Computed values

O2RbSc in R-3m, (11-20)-oriented surface, 6.4 Å thick
functional: LDA
⟨d_NN⟩: 2.180 angstrom
film thickness (nucleus to nucleus): 5.702 angstrom
shortest interatomic distance d_min: 1.938 angstrom

Mo2W in Fmmm, (010)-oriented surface, 6.7 Å thick
functional: PBEsol
⟨d_NN⟩: 2.657 angstrom
film thickness (nucleus to nucleus): 4.295 angstrom
shortest interatomic distance d_min: 2.655 angstrom

Cu2MoTi in Pmn2_1, (100)-oriented surface, 8.8 Å thick
functional: PBE
⟨d_NN⟩: 2.506 angstrom
film thickness (nucleus to nucleus): 7.402 angstrom
shortest interatomic distance d_min: 2.423 angstrom

AgNO2 (silver nitrite) in Imm2, two-dimensional structure, N = 2 layers
functional: r²SCAN+D3(BJ)
⟨d_NN⟩: 1.464 angstrom
thickness excluding van der Waals radii: 5.836 angstrom
average layer-to-layer distance: 3.490 angstrom

zinc-blende cadmium selenide in F-43m, (110)-oriented surface, 4.4 Å thick
functional: PBE
⟨d_NN⟩: 2.594 angstrom
film thickness (nucleus to nucleus): 2.608 angstrom
shortest interatomic distance d_min: 2.594 angstrom

MnNb in Cmmm, (010)-oriented surface, 11.3 Å thick
functional: PBE
⟨d_NN⟩: 2.573 angstrom
film thickness (nucleus to nucleus): 9.242 angstrom
shortest interatomic distance d_min: 2.538 angstrom

Ni2B in I4/mcm, (101) surface, 4.8 Å film
functional: PBEsol
⟨d_NN⟩: 2.031 angstrom
film thickness (nucleus to nucleus): 3.493 angstrom
shortest interatomic distance d_min: 2.025 angstrom

AuGe2 in Fm-3m, (311)-oriented surface, 5.6 Å thick
functional: PBEsol
⟨d_NN⟩: 2.572 angstrom
film thickness (nucleus to nucleus): 4.498 angstrom
shortest interatomic distance d_min: 2.534 angstrom

NbO4Ti in I-4m2, (100)-oriented surface, 7.9 Å thick
functional: PBE
⟨d_NN⟩: 1.886 angstrom
film thickness (nucleus to nucleus): 6.252 angstrom
shortest interatomic distance d_min: 1.807 angstrom

NbNiSi in F-43m, (110) surface, 7.9 Å film
functional: PBEsol
⟨d_NN⟩: 2.369 angstrom
film thickness (nucleus to nucleus): 6.142 angstrom
shortest interatomic distance d_min: 2.300 angstrom

VS2 (vanadium disulfide) in P-3m1, two-dimensional structure, 1 monolayer
functional: PBE+D3(BJ)
⟨d_NN⟩: 2.338 angstrom
thickness excluding van der Waals radii: 2.956 angstrom
lattice parameter a: 3.137 angstrom

Co2GeSi in P2_1, (100)-oriented surface, 4.5 Å thick
functional: PBEsol
⟨d_NN⟩: 2.322 angstrom
film thickness (nucleus to nucleus): 3.092 angstrom
shortest interatomic distance d_min: 2.276 angstrom

InMo3Te3 in P6_3/m, (0001)-oriented surface, 11.4 Å thick
functional: PBEsol
⟨d_NN⟩: 2.769 angstrom
film thickness (nucleus to nucleus): 9.305 angstrom
shortest interatomic distance d_min: 2.460 angstrom

Cd3Hg2S4Se in R3m, (11-20)-oriented surface, 8.5 Å thick
functional: PBE
⟨d_NN⟩: 2.519 angstrom
film thickness (nucleus to nucleus): 7.077 angstrom
shortest interatomic distance d_min: 2.486 angstrom

Co2Sb in P4/nmm, (100)-oriented surface, 3.7 Å thick
functional: PBEsol
⟨d_NN⟩: 2.390 angstrom
film thickness (nucleus to nucleus): 2.988 angstrom
shortest interatomic distance d_min: 2.265 angstrom

monoclinic zirconia in P2_1/c, (010)-oriented surface, 7.8 Å thick
functional: LDA
⟨d_NN⟩: 2.006 angstrom
film thickness (nucleus to nucleus): 6.788 angstrom
shortest interatomic distance d_min: 1.912 angstrom

AlInN2 in I-42d, (110)-oriented surface, 10.1 Å thick
functional: PBE
⟨d_NN⟩: 1.935 angstrom
film thickness (nucleus to nucleus): 8.751 angstrom
shortest interatomic distance d_min: 1.807 angstrom

FePd in P-6m2, (11-20) surface, 4.1 Å film
functional: PBE
⟨d_NN⟩: 2.513 angstrom
film thickness (nucleus to nucleus): 2.815 angstrom
shortest interatomic distance d_min: 2.347 angstrom

SbSe3Sr in R-3, two-dimensional structure, 1 monolayer
functional: PBE+D3(BJ)
⟨d_NN⟩: 2.642 angstrom
thickness excluding van der Waals radii: 3.873 angstrom
lattice parameter a: 7.173 angstrom

C6MoTa5 in C2/m, (100)-oriented surface, 14.1 Å thick
functional: PBEsol
⟨d_NN⟩: 2.159 angstrom
film thickness (nucleus to nucleus): 12.71 angstrom
shortest interatomic distance d_min: 2.080 angstrom

Pt2SSe5Sn in Cm, two-dimensional structure, N = 2 layers
functional: PBE+D3(BJ)
⟨d_NN⟩: 2.504 angstrom
thickness excluding van der Waals radii: 8.477 angstrom
average layer-to-layer distance: 5.405 angstrom

PtSiZr in Pnma, (001)-oriented surface, 3.8 Å thick
functional: PBEsol
⟨d_NN⟩: 2.471 angstrom
film thickness (nucleus to nucleus): 2.197 angstrom
shortest interatomic distance d_min: 2.338 angstrom

Au (gold) in Im-3m, (111)-oriented surface, 3.7 Å thick
functional: PBEsol
⟨d_NN⟩: 2.696 angstrom
film thickness (nucleus to nucleus): 2.645 angstrom
shortest interatomic distance d_min: 2.645 angstrom

AlGaN2 in P3m1, (11-20)-oriented surface, 4.8 Å thick
functional: PBE
⟨d_NN⟩: 1.852 angstrom
film thickness (nucleus to nucleus): 3.275 angstrom
shortest interatomic distance d_min: 1.807 angstrom